Computed values

r²SCAN+rVV10 run on BiGaSe3 (space group P21/m) (remark: elastically unstable) finished: elastic constant C44 = 7.0 GPa, elastic constant C55 = 4.2 GPa, elastic constant C66 = -3.1 GPa, elastic constant C15 = 1.0 GPa, elastic constant C25 = -2.6 GPa, elastic constant C35 = -0.2 GPa
r²SCAN+rVV10 run on Sn₂P₂S₆ (space group R-3) (remark: elastically unstable) finished: elastic constant C15 = 2.0 GPa
r²SCAN run on ScHf3Mo8 (space group R3m) finished: elastic constant C11 = 293 GPa, elastic constant C12 = 151 GPa, elastic constant C13 = 147 GPa, elastic constant C33 = 297 GPa, elastic constant C44 = 65.0 GPa, elastic constant C14 = -6.9 GPa
r²SCAN+rVV10 run on Sr₄BiPO (space group I4mm) finished: elastic constant C11 = 93.1 GPa, elastic constant C12 = 27.4 GPa, elastic constant C13 = 23.4 GPa, elastic constant C33 = 79.9 GPa, elastic constant C44 = 27.7 GPa, elastic constant C66 = 34.1 GPa